Within HSE06 hybrid DFT, ZnSb2 (P21/c) is found to have a cell volume per atom of 31.4 Å³/atom.
Within r2SCAN meta-GGA, the point defect Ga_{Te}^0 in a sheet of Ga2TeSe (32-atom cell) is found to have a M_tot per cell of 1 μB and a largest single-site spin moment (m_max) of 0.128 μB.
the ZnSe(001) surface (Pmmn) (8.0 Å film) was studied in DFT-LDA (remark: doubtful: it includes the strain energy of another functional's geometry), where its surface energy per unit area equals 1.23 J m-2. Experimentally, ZnSe (F-43m) has a surface energy of 0.6 J/m² ((110) face, fracture energy, fracture experiments).
Within PET-OMat-S (machine-learned potential), La3Ga6SiGe5 (R3) is found to have a bulk modulus of 60 GPa.
A neutral Sn-on-Sc antisite (site 2 of 2) in Sc2ZnSnN4 (Pm) (32-atom cell) was studied in r2SCAN meta-GGA, where its average outward relaxation of the first-neighbor shell around the defect equals -0.017 Å and its maximum host-atom displacement equals 0.057 Å.
Cl substituting for Te in ScTeS (Cmcm) (1 in 12) was studied in r2SCAN meta-GGA, where its substitution energy equals -1.73 eV.
Within r2SCAN+rVV10, W2SeTe3 (Cm) is found to have a cell length a of 28.72 Å, a unit-cell parameter b of 3.477 Å and a c-axis lattice parameter of 6.018 Å.
Within PET-OMAD-S (machine-learned potential), IrPdGe2 (Pmn21) is found to have a G_VRH of 62.94 GPa, an aggregate Young's modulus Y (VRH) of 167.4 GPa, an isotropic Poisson ratio (VRH) of 0.330, a polycrystalline longitudinal sound velocity of 4.570 km/s, a vt (polycrystal) of 2.302 km/s and a ΘD (elastic) of 308.1 K.